DFT results

KAuS [No. 63] was studied in HSE06 (remark: doubtful: it relaxed to a cell whose proportions differ from the given one's by over 8%), where its calculated smallest valence-to-conduction band gap at the same k-point equals 3.270 eV.
CsRhS2 [R-3m] was studied in HSE06, where its calculated smallest valence-to-conduction band gap at the same k-point equals 2.276 eV.
SrCdSSe [No. 160] was studied in HSE06, where its calculated smallest valence-to-conduction band gap at the same k-point equals 2.729 eV.
Within vdW-DF-cx, B2Al2PSb2As [C2] is found to have a calculated smallest valence-to-conduction band gap at the same k-point of 0.373 eV.